With PET-MAD-S 1.6 (machine-learned potential), we obtain for hexagonal SnZnSe2 (#187) (remark: doubtful: it includes the strain energy of another functional's geometry) a formation enthalpy of -0.48 eV per atom.
With GGA-PBE, we obtain for Ta2O5 (Pbam) (+2.4% biaxial strain in the (010) plane, other dimensions held) (remark: doubtful) a hole effective mass mh* harmonically averaged over directions of 4.920 m0.
Calculations on cubic ordered Mg0.25Zn0.75S (#221) (at 10 GPa) with GGA-PBEsol yield a volume per atom of 14.8 Å³ per atom.
With GGA-PBEsol, we obtain for a free-standing 2D crystal of PbCl2 (lead(II) chloride) (+3% biaxial strain in its plane) a lowest Γ-point phonon frequency excluding acoustic modes (imaginary reported as negative) of 74.57 1/cm.